Computed values

reaction Ir(MeCp)(chd)* → Ir(cyclo[CH2CHCHCHCHCH])(MeCp)* + H* on Ir(211), chd: 1,3-cyclohexadiene; r²SCAN+rVV10//rev-vdW-DF2 (remark: the same calculation in rev-vdW-DF2 missed its lab check; an adsorbate's ring lies on the surface, and has nearly left its metal; DFT didn't follow the whole path); activation barrier from the adsorbed reactant: 1.00 eV